Simulation summary

Mg₃Ag₁₂Al (P4/mmm) was studied in HSE06 hybrid DFT, where its near-Fermi-level density of states (DOS, window half-width ≈ 0.4 eV) equals 0.263 states/eV per atom. Within DFT-LDA, a platinum-on-nickel substitution in ScNi₆Si₆ (P6/mmm) (16.7% Pt doping) is found to have a near-Fermi-level density of states (DOS, window half-width ≈ 0.4 eV) of 0.463 states/eV per atom. Within DFT (PBEsol), a (110) slab of Zr₂NbRh (P4/mmm) (4.7 Å thick layer) is found to have a surface energy γ of 1.83 J m⁻². The (11-20) surface of SrZnBiH (P3m1) (13.5 Å film) was studied in DFT (PBEsol), where its valence band maximum below the vacuum level equals 4.31 eV. strontium metavanadate (SrV₂O₆) (C2/m) was studied in DFT (PBEsol), where its lowest optical phonon frequency at Γ (imaginary shown as negative) equals 92.18 1/cm. Within r2SCAN meta-GGA, a chromium-on-vanadium substitution in MgV₂O₄ (I4₁/amd) (1 of 8 replaced) (remark: doubtful) is found to have a degree of spin polarisation around EF of -17.73 %. Within BEEF-vdW, a tellurium-on-selenium substitution in ordered ScSe₀.₂S₀.₈ (R3̄m) (1 of 4 replaced) (remark: doubtful: it includes the strain energy of another functional's geometry) is found to have a substitution energy of 1.23 eV. A strontium-on-rubidium substitution in RbCu₂I₃ (Pnma) (1 of 8 replaced) was studied in r2SCAN meta-GGA, where its lattice parameter a equals 14.27 Å, its b equals 5.170 Å, its cell length c equals 11.14 Å, its average nearest-neighbor distance at the 10-coordinate dopant site equals 3.766 Å and its volume change per atom equals -0.975 %. A (100) slab of RhPt₂B (Pmmn) (6.9 Å thick layer) was studied in DFT (PBEsol), where its surface energy γ equals 2.41 J m⁻². CrFe₃Co₈ (Cm) was studied in DFT (PBEsol) (remark: doubtful), where its near-Fermi-level density of states (DOS, window half-width ≈ 0.4 eV) equals 1.366 states/eV per atom, its degree of spin polarisation around EF equals -7.54 % and its largest on-site spin moment equals 2.104 μ_B. Within DFT (PBEsol), a neutral Pt vacancy (site 5 of 5) in La2Pt8P (Cm) (33-atom cell, from the pure elements) is found to have a formation energy of 2.11 eV. A (112̄0) slab of Ga₃BN₃P (P3m1) (6.4 Å thick layer) was studied in vdW-DF2 (remark: doubtful: it includes the strain energy of another functional's geometry), where its surface energy γ equals 1.26 J m⁻². Within HSE06 hybrid DFT, Na₂NiCrF₇ (Imma) (remark: not the ground state) is found to have a theoretical largest spacing between adjacent energy levels near the Fermi level of 5.522 eV, a theoretical energy of the lowest unoccupied state relative to the highest occupied state of 5.522 eV and a largest on-site spin moment of 2.592 μ_B. Neutral antisite arsenic on the sulfur sublattice (site 1 of 2) in AgSAsO (P2₁) (32-site supercell, all Δμ = 0 relative to the elemental phases) was studied in DFT (PBEsol), where its formation energy equals 1.46 eV. Sc3Ru2NiSn3 (P-62m) was studied in PET-OMat-S (machine-learned potential), where its arithmetic mean of the Voigt and Reuss shear moduli equals 45.20 GPa, its E_Hill equals 119.9 GPa, its c11 equals 175.9 GPa, its c12 equals 99.21 GPa, its c13 equals 90.42 GPa and its c33 equals 135.9 GPa. The neutral tin vacancy (next to 6 S) in HfSnS₂Te₂ (P3m1) (supercell size: 36 atoms) was studied in rVV10, where its average outward displacement of the defect's nearest neighbors equals -0.006 Å and its largest displacement magnitude among host-lattice atoms equals 0.508 Å. Within HSE06 hybrid DFT, a vanadium-on-titanium substitution in B11 TiAg (1 of 16 replaced) is found to have a near-Fermi-level density of states (DOS, window half-width ≈ 0.4 eV) of 0.384 states/eV per atom. Within EAM (force field), a (112̄0) slab of AgCu₂ (P3̄m1) (4.0 Å thick layer) is found to have a surface energy γ of 1.25 J m⁻². Within HSE06 hybrid DFT, a (110) slab of Hf₄RuZn₃ (P4/mmm) (11.5 Å thick layer) is found to have a theoretical bandgap energy of 0.00 eV. Within DFT (PBEsol), Al substituting for Zn in Sc4Ru2ZnGa (R-3m) (1 in 4) is found to have a substitution energy of -0.17 eV. A (001) slab of Cs₂VF₄ (I4/mmm) (7.3 Å thick layer) was studied in DFT (PBEsol) (remark: not the ground state), where its surface energy γ equals 0.08 J m⁻². Within HSE06 hybrid DFT, a (112̄0) slab of PtNi₂Cu₃ (P6̄m2) (6.4 Å thick layer) is found to have a near-Fermi-level density of states (DOS, window half-width ≈ 0.2 eV) of 0.278 states/eV per atom, a degree of spin polarisation around EF of -5.06 % and a largest on-site spin moment of 1.028 μ_B. Within r2SCAN+D3(BJ), the neutral oxygen interstitial in ZrMoAl₆ (P4/mmm) (supercell size: 32 atoms) is found to have a near-Fermi-level density of states (DOS, window half-width ≈ 0.4 eV) of 0.303 states/eV per atom. Within PET-OMat-S (machine-learned potential), a (110) slab of Hf₂MoPd (P4/mmm) (7.0 Å thick layer) is found to have a surface energy γ of 1.90 J m⁻². Within HSE06 hybrid DFT, the (10-10) surface of BaMnP2Se8 (P-3) (15.8 Å film) is found to have a conduction band minimum below the vacuum level of 5.82 eV. Within r2SCAN+rVV10, a two-dimensional (2D) nanosheet of Sc₂BiSbTe₆ (Cm) (number of layers: 2) is found to have a theoretical bandgap energy of 0.85 eV. CsRb2Ag3AsP (R3m) was studied in DFT (PBEsol), where its arithmetic mean of the Voigt and Reuss shear moduli equals 11.40 GPa, its E_Hill equals 29.63 GPa, its highest Gamma-point phonon wavenumber of the calculated cell equals 307.1 1/cm, its mixing enthalpy with respect to R3̄m CsRb₂Ag₃As₂ and R3̄m CsRb₂Ag₃P₂ equals 0.815 meV per atom, its polycrystalline Poisson's ratio ν (Hill average) equals 0.300 and its isotropic aggregate VP equals 2.755 km s⁻¹. A (010) slab of CuSnSbSe₃ (P2₁/m) (10.0 Å thick layer) was studied in HSE06 hybrid DFT (remark: doubtful: it includes the strain energy of another functional's geometry), where its surface energy γ equals 0.23 J m⁻². Within DFT (PBEsol), LaCoIr (Imma) is found to have a formation enthalpy of -0.40 eV/atom. TaIr₅ (Cmmm) was studied in HSE12s, where its near-Fermi-level density of states (DOS, window half-width ≈ 0.2 eV) equals 0.403 states/eV per atom. CuAlI₄ (I4̄) was studied in HSE06 hybrid DFT, where its lattice parameter a equals 6.535 Å and its cell length c equals 11.33 Å. Within r2SCAN meta-GGA, the neutral selenium vacancy (site 5 of 8) in TaTi₂SnSe₈ (P3m1) (36-site supercell, all Δμ = 0 relative to the elemental phases) (remark: doubtful: it includes the strain energy of another functional's geometry) is found to have a formation energy of 2.61 eV.